HSE06 at r2SCAN's lattice gives a defect pair of B substituting for Mg and Ga substituting for Mg in magnesium oxide (MgO) (Cs-symmetric defect, net charge +2) a mean distance from B to 3 O neighbours (for the defect's B) of 1.401 Å.